First-principles data

[r2SCAN] orthorhombic RuSb4 (ruthenium antimonide) (C2221): formation energy = -0.13 eV per atom
[SevenNet-0 (machine-learned potential)] orthorhombic Ir-Pt compound Ir3Pt4 (Imm2): formation energy = 0.05 eV per atom
[PBEsol] triclinic Sc2InAl2N5 (scandium indium aluminum nitride) (P-1): formation energy = -1.24 eV per atom
[LDA] hexagonal Pd2Si (palladium silicide) (P63/mmc) (remark: doubtful: it includes the strain energy of another functional's geometry): formation energy = -0.56 eV per atom [experiment: Pd2Si (P-62m): formation enthalpy = -240.2 kJ/mol, or -0.8297 eV/atom]
[LDA] Cs2LiScCl6 (Fm-3m) (remark: doubtful: it includes the strain energy of another functional's geometry): formation energy = -2.30 eV per atom
[rev-vdW-DF2] Pt2Zr2MoWS12 (C2): formation energy = -0.83 eV per atom
[r2SCAN] tetragonal Hf-Rh-Pd-Zn compound HfRhPdZn (I-4m2): formation energy = -0.81 eV per atom
[LDA] tetragonal GeTeU (I4/mmm): formation energy = -0.42 eV per atom
[PBEsol] tetragonal Y-Ta-Mn compound YTa4Mn5 (P4/mmm): formation energy = -0.11 eV per atom
[PBEsol] monoclinic Al8As3P5 (Pm): formation energy = -0.52 eV per atom
[r2SCAN] cubic Zn3MgO (zinc magnesium oxide) (Pm-3m): formation energy = -0.11 eV per atom
[r2SCAN] orthorhombic Ca-Ni-Zn compound Ca2NiZn2 (Immm) (remark: doubtful: it includes the strain energy of another functional's geometry): formation energy = -0.21 eV per atom
[LDA] triclinic C12H4F4Cl2Se2 (P-1) (remark: doubtful: it includes the strain energy of another functional's geometry): formation energy = -0.27 eV per atom
[PBEsol+D3] trigonal Mg5Se4Te2Zn (P3m1) (remark: doubtful: it includes the strain energy of another functional's geometry): formation energy = -0.95 eV per atom
[rSCAN] SbSeBr (P3m1), P3m1 order with 12% unlike pairs (remark: doubtful: it includes the strain energy of another functional's geometry): formation energy = -0.34 eV per atom
[PBEsol] B4PNSb2 (Pmm2): formation energy = 0.40 eV per atom